Calculated properties

At the HSE06-D3(BJ)//r²SCAN+rVV10 with a ωB97M-V cluster correction level, the reaction H(g) + Cl* → HCl(g) (abstraction by a radical) at a surface Si atom on Cl-terminated Si(110) (slab model with a 1.25 nm² lateral cell) (remark: not checked against measurements; includes the strain of a crowded layer) shows an adsorption energy before reaction, E(adsorbed) − E(separated) of 0.03 eV, a reaction energy from separated reactants to separated products of -0.81 eV, a product-complex energy relative to the separated reactants (products adsorbed, not yet desorbed) of -1.03 eV and an energy of desorption of the gaseous product of 0.23 eV.
At the rev-vdW-DF2//r²SCAN+rVV10 level, the etch step CH2F2(g) → CH2F (on 1 Hf and 1 O) + F (on 2 Hf) (CH2F2 breaking its C-F bond) on bare monoclinic HfO2(001) (1.06 nm² cell) (remark: not checked against measurements; the surface is metastable, as it has a lower form) shows an E_ads of the reactant prior to reaction (more negative = stronger binding) of -0.61 eV and an energy change from the separated reactants to the product of -3.05 eV.